Computed values

HSE06@PBE gives Mg3SnO4 [Cmmm] (on the lattice of Mg3ZnO4) a calculated E_g^dir of 1.503 eV.

PET-MAD-S 1.6 (machine-learned potential) gives InAl2P2N [P3m1] a minimum optical phonon frequency ω_min at the Γ point (imaginary modes negative) of 71.54 1/cm.

PBE gives FeZn5Te6 [P3m1] a volumetric mass density of 5.419 g cm⁻³, a mean nearest-neighbour distance of 2.661 Å, a lattice parameter a of 4.346 Å, a c-axis lattice parameter of 21.51 Å and a mean distance d_avg of the 4 nearest atoms from the Fe site of 2.643 Å.

PET-OMAD-S (machine-learned potential) gives NbReSi4 [C2/m] (+1.6% biaxial strain in the (001) plane) an E(ε) − E(0) of 8.573 meV atom⁻¹ and an average of the two in-plane principal stresses (tension taken as positive) of 6.143 GPa.

r2SCAN gives AuAg2Bi [P-6m2] a mean atomic volume of 21.4 A^3/atom.

PBE gives L12 ZrIr3 [Pm-3m] (-0.5% biaxial strain in the (001) plane) a minimum optical phonon frequency ω_min at the Γ point (imaginary modes negative) of 134.8 1/cm.

r2SCAN predicts that Ta3SbS10 [P4mm] has an electronic density of states near the Fermi level (within about 0.4 eV) of 0.255 states/eV per atom.

HSE06@PBE gives LaNbSe4 [I41/a] (-3% biaxial strain in the (001) plane) a calculated E_g of 1.77 eV.